At the PBEsol on HSE06 geometries level, Cd on Ge's site in diamond-cubic Ge [Fd-3m] (at the measured lattice, charge 0, spin 1, about C3v symmetry, nucleus: Ge with 4 Ge at 2.41 to 2.45 Å, 2.41 Å from the atom with the most spin, mean of 3 alike) (remark: probably depends on the cell's size; sensitive to the k-mesh; the isotropic part lacks core polarization) shows an isotropic component of the germanium-73 hyperfine tensor of 0.45 MHz and a ⁷³Ge dipolar hyperfine constant T (A∥ = a_iso + 2T) of -0.24 MHz.